Simulation summary

We ran r²SCAN+rVV10 on a Pca2_1 ZrO₂ (100) slab in vacuum (6 cation layers) (Mg-doped in the outermost cation plane, 1 Zr replaced and 1 O removed per 1×2 cell of 51 Å², no adsorbates, polar axis c) (remark: not checked against measurements; the doped film is only metastable) and found that its mean change on doping in the bond vectors of cation layer 1 (counted from the face near the dopants) is 0.55 Å, its mean change on doping in the bond vectors of cation layer 2 (counted from the face near the dopants) is 0.13 Å, its mean change on doping in the bond vectors of cation layer 3 (counted from the face near the dopants) is 0.04 Å, its mean change on doping in the bond vectors of cation layer 4 (counted from the face near the dopants) is 0.01 Å, its mean change on doping in the bond vectors of cation layer 5 (counted from the face near the dopants) is 0.01 Å and its mean change on doping in the bond vectors of cation layer 6 (counted from the face near the dopants) is 0.01 Å.
When the reaction Hf-O + H2 → Hf-H + H-O of one molecule with one Hf-O bond in amorphous La2Hf2O7 (at one 2.15 Å bond picked for a low transition state and for a low product, with the attacked Hf bonded to 6 O, and the leaving O to 2 Hf and 2 La at angles of 90°, 123° and 126° to the bond) is calculated with rev-vdW-DF2 on r²SCAN+rVV10 geometries (remark: the same calculation in r2SCAN+rVV10 missed its lab check on reaction energies; a learned potential made the glass; other bonds change too; the search is unsure in glasses with a metal; the energy may include a settling of the glass), the reaction energy (from the free gas and the empty glass, negative if favourable) is 0.09 eV.
When a Si dangling bond (backed by two C and one N) with B in place of the Si near the interface of nitrided SiO2 on 4H-SiC(11-20) (0.7 Å into the 4H-SiC from interface 1) is calculated with HSE06 hybrid DFT (remark: one site in one model; this method missed its lab check), the isotropic B-11 hyperfine coupling of the atom with the most spin (charge state -1) is 37.1 MHz.
When a Re-for-Al substitution in alpha-Al₂O₃ in #167 (spin-polarized, total moment 1 μB at charge state +3 and 2 μB at charge state +2) is calculated with HISS (remark: the carrier changes its orbital on the way; from an extrapolated curve; such barriers missed their lab check, and real ones can be far lower), the classical capture barrier from the configuration-coordinate curves (hole capture at charge +2) is 0.01 eV.
When the reaction Si2Cl6* → 2 SiCl3* on Si-terminated IrSi(011) (axes b < a < c) precovered with 3.8 PF3 per nm² (1.57 nm² cell) is calculated with RPBE//rev-vdW-DF2 (remark: only an estimate, as no saddle converged), the energy of the transition state relative to the gas-phase reactant is 5.01 eV.
We ran LDA on r²SCAN+rVV10 geometries on an MFM capacitor at V = 0 (film: Pca21 Hf₀.₅Zr₀.₅O₂ (001), both electrodes: Ni (111)) (ferroelectric: ordered alloy, 8 cation layers, single domain, electrodes: FCC Ni strained to the ferroelectric, interfaces: abrupt, polarization reference: cubic fluorite) (remark: the same calculation in HSE06 missed its lab check) and found that its electron barrier (interface that the polarization points away from) is 1.57 eV, its electron barrier (interface that the polarization points toward) is 2.23 eV, its hole barrier (interface that the polarization points away from) is 2.43 eV and its hole barrier (interface that the polarization points toward) is 1.77 eV.
When an O atom (bonded to 4 Al at 1.82 to 1.99 Å; 4.8 Å from the defect's centre; 1.6 Å into the amorphous Al2O3 from the interface) at an O vacancy with added 2 F (charge 0; 1.8 Å into the amorphous Al2O3 from the interface) in a stack of all-amorphous Al₂O₃-on-SiO₂ stack is calculated with r²SCAN ΔSCF on HSE06 geometries (remark: atoms' shifts narrowly missed their lab check; one small model of the interface; includes a wider rearrangement of the stack), the core-level O 1s binding-energy shift (relative to the mean line inside the amorphous Al2O3 without the defect) is 0.34 eV.
When the etch step (*Ge)2(*GeH)Si(OH) + H2O(g) → (*Ge)2Si(OH)2 + *GeH2 (H2O breaking the Si-Ge dimer bond) on Si0.5Ge0.5(100)-(2×1), with one H on each dimer atom (at the Si that starts bonded to O at 1.66, Ge at 2.39, Ge at 2.39 and Ge at 2.46 Å, whose 2.46 Å bond breaks, 1.22 nm² cell) is calculated with r²SCAN+rVV10 (remark: not checked against measurements; one random arrangement of the alloy), the adsorption energy before reaction (negative if bound) is -0.53 eV.
We ran HSE06 hybrid DFT on a complex of a N-for-O substitution and a Sc-for-Zr substitution in monoclinic ZrO₂ (most favourable atomic arrangement for each defect charge) (remark: not checked against measurements) and found that its relaxation volume (charge +1, Fermi level at the valence band top) is 1.4 Å³ and its relaxation volume (charge +1, Fermi level at the conduction band bottom) is 0.8 Å³.
We ran LC-ωPBE on a Ge dangling bond (backed by three Ge) near the interface of SiO2 on Ge(001) (0.7 Å into the Ge from interface 1, total charge 0, reaction: Ge• + HCl → Ge-Cl + H) (remark: one path at one site in one model; an end point may not be fully relaxed; not checked against measurements) and found that its reaction energy from separated reactants to separated products is 1.33 eV.
When a Cu-for-Si substitution in 3C-SiC in #216 (neutral charge state, spin magnetic moment 3 μB) is calculated with PBEsol (partly with r²SCAN force constants) + T-matrix (remark: not checked against measurements; leaves out scattering by the defect's spin or reorientation; from a small supercell, whose images affect the defect strongly), the lowest resonant phonon-scattering frequency (sharp or broad, from the scattering phase shifts) is 5.1 THz.
When the reactant-side complex (gas-phase ligand exchange, ZrH₂Cl₂ + BH₃ → ZrH₃Cl + BH₂Cl) (total electron spin 0) is calculated with ωB97M-V//ωB97X-D3(BJ) (remark: not checked against measurements), the enthalpy at 298 K relative to the separated reactants is -226.3 kJ/mol.
We ran DD-r²SCAN on a complex of a Be-for-Al substitution and a Hf-for-Al substitution in wurtzite AlN in #186 (most favourable atomic arrangement for each defect charge) (remark: not checked against measurements) and found that its relaxation volume (charge 0) is 3.2 Å³, its slope of the formation energy with tensile biaxial strain in the (001) plane (charge 0) is -151 meV/%, its slope of the formation energy with tensile strain under uniaxial stress along [100] (charge 0, minimum over orientations) is -55 meV/% and its slope of the formation energy with tensile strain under uniaxial stress along [100] (charge 0, maximum over orientations) is -51 meV/%.
When the etch step Br2(g) → Br (on 1 O) + Br (on 2 In) (Br2 breaking its Br-Br bond) on bare C-type (bixbyite) In₂O₃(111) (A_cell = 1.78 nm²) is calculated with RPBE//r²SCAN+rVV10 (remark: not checked against measurements), the adsorption energy before reaction (negative if bound) is -0.02 eV and the reaction energy (from the separated reactants to the product) is -0.52 eV.
When the second transition state in the aqueous cleavage of the Ge-Ge bond of Ge(OH)3-GeH3 (a cluster model of germanium) by OH⁻ with N(CH3)4⁺ (3 further explicit waters, etchant at 1 mol/L, its parts already together, associative path; at this point: Ge-Ge breaks) is calculated with ωB97M-V/SMD//B3LYP-D4, the Ge-Ge Wiberg bond order (bond to the leaving group) is 0.17, the intrinsic atomic orbital charge on the central Ge is 1.71 e and the intrinsic atomic orbital charge on the leaving Ge is -0.38 e.
When a surface Hf atom (bonded to 6 O, and to F of the adsorbate; 1.8 Å below the adsorbate-free surface's top heavy atom; one of 2 alike) beside reacted XeF2 (split into Xe (with no bond to the surface) and 2 × F (on Hf)) on hydroxylated (1̄11) surface of monoclinic HfO₂ (2.3 terminal OH/nm², 2.3 bridging OH/nm², 2.3 H₂O/nm²) (adsorbed at a surface density of 0.76 × 10¹⁴ per cm²) is calculated with PBEsol ΔSCF on r²SCAN+rVV10 geometries (remark: its lab check passed, but had no case like this; other products may be lower; less sure for a transition metal in a compound), the core-level Hf 4f7/2 binding-energy shift (relative to the substrate's own line) is 0.18 eV.